Task: estimate the DFT (PBEsol) result for Ca1 Co2 P2 in I4/mmm.
Answer: cell volume per atom 14 A^3/atom

Q: What does DFT (LDA) give for a 2D sheet of hafnium nitride chloride in Pmmn (2 layers thick)?
A: The EA is 4.3 eV.